Calculations on the point defect Pd_Ag in Au5AgGa2 (space group I4/mcm) (1 in every 4 substituted) with optPBE-vdW (remark: doubtful: it includes the strain energy of another functional's geometry) yield a substitution energy E_sub of -0.25 eV.